Computed values

## antiferrodistortive SrTiO₃, aluminum–vacancy complex (AlTi–VO), charge +2, spin 1/2, on the O site with 4 Sr and 2 Ti at a mean 2.49 Å, about C1 symmetry, nucleus: Ti with 6 O at 1.83 to 2.28 Å, 2.28 Å from the atom with the most spin, mean of 2 alike
HSE results
remark: some of the distortion may be the host's own
⁴⁷Ti isotropic hyperfine coupling constant: 0.77 MHz
axial component of the ⁴⁷Ti hyperfine tensor, (A∥ − a_iso)/2: -0.29 MHz
⁴⁷Ti quadrupolar coupling constant: 30.8 MHz
electric field gradient asymmetry parameter: 0.26
atomic spin population (Voronoi partitioning): -0.005 electrons
d-orbital spin population in the atom's PAW sphere: -0.005 electrons

## anatase TiO₂, nickel replacing titanium (NiTi), charge +2, spin 1, about C2 symmetry, nucleus: Ti with 6 O at 1.87 to 2.37 Å, 2.37 Å from the atom with the most spin, mean of 2 alike
DD-PBE0 on HSE06 geometries results
remark: hardly checked against measurements for such a metal; a lower, rearranged state exists
⁴⁷Ti isotropic hyperfine coupling constant: 0.68 MHz
axial component of the ⁴⁷Ti hyperfine tensor, (A∥ − a_iso)/2: -0.05 MHz

## monoclinic HfO2 in P21/c, Sr on Hf's site next to Ti on Hf's site, charge -1, spin 1/2, about C1 symmetry, nucleus: Ti with 6 O at 1.84 to 2.17 Å, part of the defect, 2.85 Å from the atom with the most spin
r2SCAN on HSE06 geometries results
remark: transition-metal guests' couplings missed their lab check; this charge is never the stable one; in a test radical the isotropic part was over 25% off the all-electron value
⁴⁷Ti isotropic hyperfine coupling constant: 3.03 MHz
axial component of the ⁴⁷Ti hyperfine tensor, (A∥ − a_iso)/2: -0.20 MHz

## wurtzite AlN, silicon–titanium complex (SiAl–TiAl), charge 0, spin 1, about C1 symmetry, nucleus: Ti with 4 N at 2.06 to 2.18 Å, part of the defect and with the most spin
r2SCAN on HSE06 geometries results
remark: transition-metal guests' couplings missed their lab check; much of the isotropic part may be the PAW potential's error; the orbital term is left out, and may be large; in a test radical the isotropic part was over 25% off the all-electron value
⁴⁷Ti isotropic hyperfine coupling constant: 13.2 MHz

## 4H-SiC, arsenic–titanium complex (AsSi–TiSi), 4H polytype, charge 0, spin 1/2, on the hexagonal site of Si and the quasi-cubic site of Si, about Cs symmetry, nucleus: Ti with 4 C at 2.01 to 2.13 Å, part of the defect and with the most spin
r2SCAN on HSE06 geometries results
remark: transition-metal guests' couplings missed their lab check; much of the isotropic part may be the PAW potential's error; the orbital term is left out, and may be large; in a test radical the isotropic part was over 25% off the all-electron value
⁴⁷Ti isotropic hyperfine coupling constant: 12.6 MHz